unsupported 16-cation-layer Hf<sub>0.5</sub>Zr<sub>0.5</sub>O<sub>2</sub> (110) slab cleaved from the monoclinic P21/c phase, Hf and Zr alternating from plane to plane, clean and uncapped; r2SCAN+rVV10 (remark: not checked against measurements); d_13,14 (cation layers numbered from the higher-E<sub>vac</sub> surface): 1.447 Å; d_14,15 (cation layers numbered from the higher-E<sub>vac</sub> surface): 2.257 Å; d_15,16 (cation layers numbered from the higher-E<sub>vac</sub> surface): 1.272 Å